Simulation summary

compound	space group	functional	remark	ΔE_f [eV atom⁻¹]
GaAgSSe	R3m	r2SCAN+D4	-	-0.1
AlTa6Si	Pm-3	HSE	doubtful: it includes the strain energy of another functional's geometry	-0.2
Al4GeHfO10	Amm2	r2SCAN+D3(BJ)	doubtful: it includes the strain energy of another functional's geometry	-3.1
Hg6SeS5	P1	r2SCAN+D3(BJ)	-	-0.3
Rh2NbTi5	P-4m2	r2SCAN+SOC	-	-0.4
Al3W3Nb2TaTi3	Imm2	r²SCAN	-	-0.2
InAgMg2S4	Cm	r²SCAN	-	-1.1
MgPtIn	F-43m	DFT-LDA	-	-0.6